beta-cristobalite silicon(IV) oxide (No. 227), -0.5% equibiaxial strain in (111) by PBE0@PBE → calculated VBM–CBM gap 7.94 eV; vs observed: unstrained SiO2 (phase not stated): band gap 9.0 eV (300 K)
C5PbSi4 (No. 160), +2.4% equibiaxial strain in (0001) by PBE → calculated VBM–CBM gap 0.37 eV
Mo2SeTe7Ti2 (No. 156), in the W2Mo2SeTe7 lattice by LDA → calculated VBM–CBM gap 0.00 eV
KO3RbSn2 (No. 166), (0001) plane strained biaxially by +1.6%, remaining dimensions unchanged by SCAN → calculated VBM–CBM gap 1.25 eV